When rhombohedral RhHgF6 (R-3, no. 148) is calculated with r2SCANh, the calculated energy of the lowest unoccupied state relative to the highest occupied state is 1.447 eV and the maximum local spin moment is 0.677 μB.
We ran HISS on tetragonal GaAlSr2Ba4O2 (I4/mmm, no. 139) and found that its vt (polycrystal) is 2.268 km/s and its Debye characteristic temperature from elastic data is 238.9 K.
When a substitutional Zn impurity at the Si site (Zn_Si) in reidite (ZrSiO4) (I41/a, no. 88) (substitution level 1/8) is calculated with DFT-HSE06, the energy of substitution is 9.47 eV.
When monoclinic AlGa2InO6(001) (C2/c, no. 15) (film 7.8 angstroms in thickness) is calculated with DFT (LDA) (remark: doubtful: it includes the strain energy of another functional's geometry), the E_surf is 1.53 J/m^2.